First-principles data

Mo8Cu (space group I4/mmm); r2SCAN; bulk modulus K 250 GPa
MoTiS4 (space group P-6m2), -1% (0001) biaxial strain; r2SCAN+D3(BJ); electronic DOS in a window of about ±0.2 eV centered on the Fermi energy 0.236 states/eV per atom; elastic strain energy 3.201 meV atom⁻¹; mean in-plane stress σ∥ (positive = tensile) -2.623 GPa
MoRuCo (space group P63/mmc); PET-OMat-S (machine-learned potential); lowest zone-center optical phonon frequency (negative if imaginary) 142.5 1/cm
W2SnS6 (space group P3m1); HSE06+D3(BJ); calculated VBM–CBM gap 0.45 eV
ThCr2Si2-type Fe2NpGe2; PBEsol (remark: doubtful); length of lattice vector a 3.963 Å; lattice constant c 9.726 Å; density 10.74 g/cm3; mean NN distance 2.458 Å; vs expt.: a = 3.918 Å (ThCr2Si2 type)
PtLaSi2 (space group Cmcm); PBEsol; Debye temperature ΘD from the average sound velocity 321.5 K
ordered Sn0.25Ge0.125Si0.625 (space group P1); PBEsol; Voigt–Reuss–Hill shear modulus 43.91 GPa; E_Hill 109.4 GPa; Γ-point frequency of the computational cell's topmost phonon branch 451.9 1/cm; total-energy difference E − E(ordered Amm2) 5.802 meV atom⁻¹; ν (Hill average) 0.246; Vickers hardness predicted by an empirical model 6.630 GPa
OsNa2Cl6 (space group R-3); PBEsol; max. atomic spin moment ms 1.464 Bohr magnetons
Ir5MnV4 (space group P4/mmm); PBEsol; length of lattice vector a 2.689 Å; lattice constant c 18.33 Å; density 15.28 g/cm3; mean NN distance 2.627 Å
W2RuPt2Si4 (space group P3m1); OFR2; volume per atom 16.4 Å³/atom
Cu3Ta13 (space group Amm2), on the lattice of Cu3Mo13; HISS; calculated VBM–CBM gap 0.00 eV
Mn2Fe3Pt2Ni (space group Pmm2); r2SCAN (remark: not the ground state); electronic DOS in a window of about ±0.2 eV centered on the Fermi energy 0.570 states/eV per atom; spin polarization ratio near the Fermi energy -47.82 %; max. atomic spin moment ms 3.926 Bohr magnetons
ZrTi5S8 (space group Cmmm), +1.5% uniaxial strain along [001]; PBEsol; volume per atom 16.6 Å³/atom
Zr2BAs (space group Cmcm); HSE06; electronic DOS in a window of about ±0.2 eV centered on the Fermi energy 0.280 states/eV per atom; Voigt–Reuss–Hill shear modulus 94.91 GPa; E_Hill 230.2 GPa; ν (Hill average) 0.213; polycrystalline longitudinal sound velocity 6.237 km/s; S-wave velocity of the polycrystalline material 3.768 km/s
Ni3Pd3Mn2 (space group Pmmm); PBEsol; density 9.971 g/cm3; mean NN distance 2.567 Å; length of lattice vector a 3.653 Å; unit cell dimension b 3.722 Å; lattice constant c 7.413 Å; mean distance d_avg of the 12 nearest atoms from the Mn site 2.612 Å
gamma-zirconium monohydride (space group P4_2/mmc), +1.6% (001) biaxial strain; r2SCAN (remark: without LO-TO splitting); highest optical phonon frequency at Γ 1303 1/cm
La3B2C2O2 (space group C2/m); SCAN; calculated VBM–CBM gap 0.00 eV
Cd3Ga3Si2SbO14 (space group P321); SevenNet-0 (machine-learned potential); volume per atom 12.6 Å³/atom
vanadium phosphide (space group I4_1md); PBEsol+DMFT; largest screened d-shell local moment in the paramagnetic phase 0.097 Bohr magnetons; largest instantaneous d-shell magnetic moment 1.841 Bohr magnetons; mass enhancement factor 1.235
Ni2Pt3Pd2 (space group I4mm); BLYP; total magnetic moment per atom 0.26 μB/atom
C6H10F6N2Si (space group P2/c), at 8 GPa; LDA; hole eff. mass (directional harmonic avg.) 2.745 m0
InSiO (space group R-3m); PBEsol+D3; E_f -0.75 eV atom⁻¹
CoIr4Ru3 (space group Amm2); MACE-MPA-0 (machine-learned potential); volume per atom 13.9 Å³/atom
ordered Li4Sn0.5Ge0.5O4 (space group Amm2), [010], [001] shear strain component = +1.5%; HSE06; strong-absorption onset (α = 10 μm⁻¹) 5.513 eV; reflectance R at λ = 589 nm 6.637 %; refractive index at 589 nm 1.694; Im(ñ) at 589 nm 0.000; refractive index at 193 nm 1.921; Im(ñ) at 193 nm 0.385